Computed values

6 Mn atoms clustered on an α-cristobalite SiO₂(101) surface having 4.9 single surface hydroxyls (one OH per Si) per nm² was studied in r2SCAN+rVV10 (remark: this method missed its lab check; reactions weren't searched for, so a lower one may exist), where its relative energy of the surface-bond-cleaving geometry versus the lowest-lying intact geometry equals -1.75 eV. Mg4 cluster adsorbed on Si(111) with 1 ML H (H to top Si atom ratio of 1:1) was studied in r2SCAN+rVV10 (remark: this method missed its lab check; reactions weren't searched for, so a lower one may exist), where its relative energy of the surface-bond-cleaving geometry versus the lowest-lying intact geometry equals -0.51 eV.